DFT results

DFT-r2SCAN predicts that Fe₂Si (P3̄m1) has a D_calc of 7.33 g cm⁻³, an energy relative to competing phases of 28 meV/atom, an atomization energy per atom of 4.87 eV atom⁻¹ and a density of states at the Fermi level of 0.27 per eV per atom. In the lab, Fe2Si (phase not stated) shows a density of 7 g/cm³.
DFT-r2SCAN gives Ti4Ru3Cu3 (P21/m) a D_calc of 8.31 g cm⁻³, an energy relative to competing phases of 9 meV/atom, an atomization energy per atom of 5.47 eV atom⁻¹ and a density of states at the Fermi level of 0.39 per eV per atom.
r²SCAN+U predicts that double perovskite Ca₂FeOsO₆ has a D_calc of 6.16 g cm⁻³ and an energy relative to competing phases of -37 meV/atom.
r²SCAN+rVV10 predicts that HgBe₄Se₅ (P3) has a D_calc of 5.45 g cm⁻³, an energy relative to competing phases of 53 meV/atom and an atomization energy per atom of 3.73 eV atom⁻¹.
DFT-r2SCAN predicts that Ca₄SnBi₄ (P2₁2₁2₁) has a D_calc of 6.28 g cm⁻³, an energy relative to competing phases of 30 meV/atom and an atomization energy per atom of 3.11 eV atom⁻¹.
r²SCAN+rVV10 predicts that YBiCoS₅ (P2₁) has a D_calc of 5.36 g cm⁻³, an energy relative to competing phases of 75 meV/atom, an atomization energy per atom of 4.42 eV atom⁻¹ and a density of states at the Fermi level of 0.05 per eV per atom.
r²SCAN+rVV10 gives Zn₃NiTe₅ (Cmc2₁) a D_calc of 6.33 g cm⁻³, an energy relative to competing phases of 193 meV/atom, an atomization energy per atom of 2.74 eV atom⁻¹ and a density of states at the Fermi level of 0.38 per eV per atom.
DFT-r2SCAN gives AlHf₃N₅ (Cmcm) a D_calc of 10.51 g cm⁻³, an energy relative to competing phases of 99 meV/atom and an atomization energy per atom of 6.90 eV atom⁻¹.
DFT-r2SCAN gives Mn₃Co (Immm) a D_calc of 7.18 g cm⁻³, an energy relative to competing phases of 46 meV/atom, an atomization energy per atom of 3.73 eV atom⁻¹ and a density of states at the Fermi level of 0.49 per eV per atom.
r²SCAN+rVV10 predicts that NbAsO₃ (C2/c) has a D_calc of 5.11 g cm⁻³, an energy relative to competing phases of 82 meV/atom and an atomization energy per atom of 5.86 eV atom⁻¹.
DFT-r2SCAN gives Cr₃Ir₄MoO₂₀ (P1) a D_calc of 7.65 g cm⁻³, an atomization energy per atom of 4.94 eV atom⁻¹ and a density of states at the Fermi level of 0.224 per eV per atom.
DFT-r2SCAN predicts that Sn₆Ge (C2/c) has a D_calc of 5.57 g cm⁻³, an energy relative to competing phases of 18 meV/atom, an atomization energy per atom of 3.33 eV atom⁻¹ and a density of states at the Fermi level of 0.01 per eV per atom.